Calculated properties

Co3NiS4Se4 (C2/m) by HSE06 hybrid DFT (remark: doubtful: it includes the strain energy of another functional's geometry) → energy of mixing ΔE_mix (reference states: Co3NiSe8 and Co3NiS8, both in space group C2/m) -3.896 meV per atom
CdO6Sr2Te (C2/m), (010) slab, thickness t = 5.7 Å by DFT (PBEsol) → ionization potential (IP) 5.87 eV
Al5PSb3As (Cm) by DFT (PBEsol) → enthalpy of formation -0.23 eV/atom
Br4Cl2MnTl2 (I4/mmm), neutral Cl-on-Mn antisite, supercell of 36 atoms by DFT (PBEsol) (remark: doubtful: the moment doesn't fit the electron count, so bands are partly filled on this k-mesh) → net magnetic moment of the simulation cell (spin only) 9 μB, largest on-site spin moment 2.845 μB
FHf9N5Zr3 (P-1), two dopants in close proximity by r2SCAN meta-GGA → density of states N(E) averaged over approximately EF ± 0.4 eV 0.518 states/eV per atom, pair interaction energy (negative = attractive) -0.051 eV
SeTeW (C2/m), sheet, layer count 1 by HLE17 → density of states N(E) averaged over approximately EF ± 0.2 eV 0.268 states/eV per atom
ClTl (Fm-3m), (001) slab, thickness t = 12.7 Å by r2SCAN meta-GGA → surface energy σ 0.07 J/m²
MgRhIn2 (Cmcm), neutral Mg-on-Rh antisite, 24-atom cell by BEEF-vdW → density of states N(E) averaged over approximately EF ± 0.4 eV 0.397 states/eV per atom
Mg4In2AsPN8 (Pm) by HSE06 hybrid DFT → calculated band gap Eg 3.06 eV
Sr2CrN3 (P-1), (001) surface, 12.1 Å film by r2SCAN meta-GGA → surface energy σ 0.96 J/m²
AgF6KZr (P312), neutral interstitial Ag, 27-atom supercell, referenced to the pure elements by rMS-RPBEl (remark: doubtful: it includes the strain energy of another functional's geometry) → ΔEf 2.62 eV
C3Ta2Ti (P-3m1), neutral C vacancy (site 3 of 4), 48-atom supercell, referenced to the pure elements by HSE06 hybrid DFT (remark: doubtful: it includes the strain energy of another functional's geometry) → ΔEf 0.94 eV